Computed values

TaNb2O3 in P-62m, No. 189 by r²SCAN → volume 11.8 Å^3/atom
Ti2B2H3 in R-3m, No. 166 by r²SCAN → volume 6.8 Å^3/atom